face-centered cubic iridium; DFT-PBEsol; compression modulus 388 GPa [observed: bulk modulus 371 GPa (polycrystal, 298 K)]
rhombohedral ordered AlP₀.₅As₀.₅ (space group #160); DFT-PBEsol; theoretical density 3.070 g/cm³; avg. NN distance rNN 2.396 angstrom; unit-cell parameter a 3.939 angstrom; lattice parameter c 38.61 angstrom; Al-site bond length averaged over the 4 nearest neighbours 2.413 angstrom
orthorhombic AlInPSb (space group #25), ε_biax = -1% in the (001) plane; revPBE+D3(BJ); total energy per atom referenced to zero strain 1.452 meV/atom; mean biaxial stress (tension positive) -0.867 GPa
shandite-type Pb₂Ni₃Se₂, ε_biax = -1.5% in the (10-10) plane; MACE-MPA-0 (machine-learned potential); total energy per atom referenced to zero strain 2.029 meV/atom; mean biaxial stress (tension positive) -1.140 GPa
EuCdZnP2 (space group P3m1), +3% biaxial strain in the (11-20) plane, other dimensions held; DFT-PBEsol; avg. NN distance rNN 2.632 angstrom; shortest Zn nearest-neighbour distance 2.512 angstrom; d_max from Zn to its first coordination shell 2.804 angstrom
monoclinic ordered Si₀.₂₅Ge₀.₇₅O₂ (space group #5); DFT-r2SCAN; electron band mass 0.50 mₑ
Ruddlesden-Popper ZrSr₂O₄ (space group #139), uniaxial strain ∥ [001]: -1.6%; DFT-PBEsol; unit-cell parameter a 4.118 angstrom; lattice parameter c 12.44 angstrom; theoretical density 5.204 g/cm³; avg. NN distance rNN 2.142 angstrom; shortest Sr nearest-neighbour distance 2.330 angstrom; d_max from Sr to its first coordination shell 2.330 angstrom
tetragonal titanium orthosilicate (space group #82); PBE+U; harmonic mean of the directional hole effective masses 2.485 mₑ; Voigt–Reuss–Hill shear modulus 12.31 GPa; polycrystalline Young's modulus (Hill) 24.69 GPa; single-crystal elastic constant C11 33.55 GPa; single-crystal elastic constant C12 -19.21 GPa
NiAs-type PtBi (space group P63/mmc); optB88-vdW; ΔEf -0.10 eV/atom
LaAgOS (space group P3m1); DFT-HSE06; theoretical bandgap 1.10 eV
silicon monophosphide, two-dimensional crystal, -1% in-plane biaxial strain; HSE06@PBE; electron affinity χ 3.57 eV
hexagonal ordered Na₀.₅Li₀.₅S (space group #194); DFT-PBEsol; ΔEf -0.86 eV/atom
rock-salt hafnium(III) nitride (space group #225); revTPSS; compression modulus 285 GPa [observed: bulk modulus 306 GPa (rock salt)]
rhombohedral GaInO₃ (space group #155), ε_biax = -0.75% in the (10-10) plane; DFT-PBE; lattice parameter c 14.02 angstrom; theoretical density 6.687 g/cm³; avg. NN distance rNN 2.046 angstrom; shortest O nearest-neighbour distance 1.991 angstrom; d_max from O to its first coordination shell 2.113 angstrom; strain component in the direction normal to (10-10) 0.672 %
monoclinic SnC₂O₆ (space group #5); MACE-MPA-0 (machine-learned potential); Voigt–Reuss–Hill shear modulus 26.25 GPa; polycrystalline Young's modulus (Hill) 71.25 GPa; Poisson's ratio (Hill) 0.357; polycrystalline P-wave velocity 5.346 km s⁻¹; vt (polycrystal) 2.521 km s⁻¹; Debye temperature (elastic) 383.8 K
orthorhombic NiMnGe, uniaxial strain ∥ [010]: +2.4%; optB88-vdW; theoretical bandgap 0.00 eV
tetragonal GeBiSbTe₄ (space group #119); DFT-PBE; unit-cell parameter a 6.182 angstrom; lattice parameter c 12.15 angstrom; theoretical density 6.535 g/cm³; avg. NN distance rNN 3.049 angstrom
orthorhombic SnHfGe₂O₈ (space group #35), ε_biax = +1.2% in the (010) plane; mBJ; electron band mass 0.34 mₑ
Sb₂Se₂Te, two-dimensional crystal, +1.5% in-plane biaxial strain; revPBE+SOC; electron band mass 0.11 mₑ
monoclinic ordered Hf₀.₅Ti₀.₅O₂ (space group #7), uniaxial strain ∥ [001]: -1.5%; DFT-r2SCAN (remark: doubtful); harmonic mean of the directional hole effective masses 3.695 mₑ
InGa2N3 (space group C222); RPBE; theoretical bandgap 0.96 eV
ordered InTe₀.₅Se₀.₅, two-dimensional crystal, +1% in-plane uniaxial strain perpendicular to the shortest lattice vector; DFT-r2SCAN; total energy per atom referenced to zero strain 0.572 meV/atom; σ2D (uniaxial, tensile positive) 0.478 N/m
rhombohedral Cd₄PtAuLi₂ (space group #160); rSCAN; average DOS within approximately ±0.2 eV of the Fermi level 0.262 states/eV per atom
BaSnTi2O6 (space group P4mm); PBEsol+U; theoretical minimum direct energy gap 2.602 eV
cubic ScAgCs₂F₆ (space group #225), at the lattice parameters of Cs₂AgGaF₆; DFT-PBEsol; avg. NN distance rNN 2.260 angstrom; Sc-site bond length averaged over the 6 nearest neighbours 2.004 angstrom
WMo (space group Cmme), +1.5% biaxial strain in the (001) plane; SCAN; average DOS within approximately ±0.2 eV of the Fermi level 0.479 states/eV per atom; mean Fermi velocity ⟨vF⟩ 8.278 10⁵ m/s
Hf2ZrSnO8 (space group Pmm2); DFT-PBEsol; electron band mass 0.44 mₑ
monoclinic Ge₂ZrTiO₈ (space group #3); DFT-r2SCAN; unit-cell parameter a 5.369 angstrom; cell length b 5.387 angstrom; lattice parameter c 5.521 angstrom; theoretical density 4.903 g/cm³; avg. NN distance rNN 1.907 angstrom; angle between the a and c axes of the conventional cell 119.0 degrees
orthorhombic Al₂Ti (space group #71), at the lattice parameters of NiAl₂; DFT-PBE; lowest optical-branch frequency at the BZ center (negative for an imaginary mode) 305.7 cm⁻¹
orthorhombic calcium diiodide (space group #58); PBEsol+D3(BJ); theoretical minimum direct energy gap 3.185 eV
triclinic SnRb₄O₄ (space group #2), uniaxial strain ∥ [100]: +3%, transverse dimensions constant; WC (remark: doubtful); harmonic mean of the directional hole effective masses 2.916 mₑ
monoclinic Sn₂In₂Au (space group #12), shear strain of +1.5% between the [001] and [010] directions; DFT-PBE; average DOS within approximately ±0.2 eV of the Fermi level 0.436 states/eV per atom; total energy per atom referenced to zero strain -0.049 meV/atom; shear stress -0.025 GPa